Within DFT (r2SCAN), the Ta_Ru-O_i pair in Ru in No. 194 (separated by 2.76 Å, 3 host atoms adjacent to both, 4 Ru around O, 96-site supercell) is found to have a closest O-Ru contact of 1.89 Å.